Si8BC8P (space group P3m1) by r2SCAN+rVV10 (remark: or more) => hole mass in the heaviest direction 50 mₑ
RhSiSe (space group P2_1/c) by r2SCAN+rVV10 => hole mass in the heaviest direction 1.39 mₑ, holes' distance to the next band at their edge 0.00 eV, holes' least distance to the next band, among the states near their edge 0.00 eV, distance from the holes' edge to the other spin's 0.00 eV
Zn3Se2Cl2 (space group P-4m2) by a calculation of effective masses (r2SCAN on HSE06's structure, without spin-orbit coupling) (remark: or more) => hole mass in the heaviest direction 50 mₑ
CuSi2P3 (space group P31) by r2SCAN+rVV10 => hole mass in the heaviest direction 1.26 mₑ, holes' distance to the next band at their edge 0.43 eV, holes' least distance to the next band, among the states near their edge 0.34 eV, distance from the holes' edge to the other spin's 0.00 eV